{"formula": "HfZrS2TeSe", "sg": "P3m1", "case": "4 + 4 superlattice", "xc": "r²SCAN", "theoretical energy gap [eV]": 0.0}
{"formula": "orthorhombic NbSiCSn", "sg": "No. 31", "xc": "SCAN", "theoretical energy gap [eV]": 0.0}
{"formula": "monoclinic Cd₃ZnS₂Se₂", "sg": "No. 6", "xc": "HSE06@PBE", "theoretical energy gap [eV]": 1.6}
{"formula": "rhombohedral CoNiSi₂Ge₂", "sg": "No. 160", "case": "superlattice with 4/4 periodicity", "xc": "GGA-PBEsol", "theoretical energy gap [eV]": 0.0}
{"formula": "Sb₂SeTe₂", "case": "ultrathin sheet", "xc": "PBE+D3", "theoretical energy gap [eV]": 0.9}
{"formula": "orthorhombic Zn₂Cd₂S₂TeSe", "sg": "No. 42", "case": "superlattice with 1/1 periodicity", "xc": "GGA-PBE", "theoretical energy gap [eV]": 0.8}
{"formula": "K2AgP", "sg": "Cmcm", "xc": "HSE", "theoretical energy gap [eV]": 1.6}
{"formula": "tetragonal Zn₄S₂TeSe", "sg": "No. 115", "case": "superlattice with 2/2 periodicity", "xc": "GGA-PBE", "theoretical energy gap [eV]": 0.9}